## tetragonal BrCl4Na5 in I4/m
DFT-PBE results
magnetic moment per atom: 0.00 μB/atom

## tetragonal AsLiPtRh in P4/nmm
DFT-r2SCAN results
magnetic moment per atom: 0.00 μB/atom

## orthorhombic AsGeSe in P222_1
r²SCAN+D4 results
magnetic moment per atom: 0.00 μB/atom

## hexagonal NTc2 in P6_3/mmc
DFT-PBEsol results
magnetic moment per atom: 0.00 μB/atom

## rhombohedral RbS2Tb in R-3m
r²SCAN+rVV10 results
remark: 4f moments left out
magnetic moment per atom: 0.00 μB/atom

## rhombohedral MnSe2Tl in R-3m
DFT-r2SCAN results
magnetic moment per atom: 1.01 μB/atom

## EuCl2 in Fm-3m
r²SCAN+rVV10 results
magnetic moment per atom: 2.33 μB/atom

## tetragonal CuFLuSb in P4/nmm
DFT-r2SCAN results
magnetic moment per atom: 0.00 μB/atom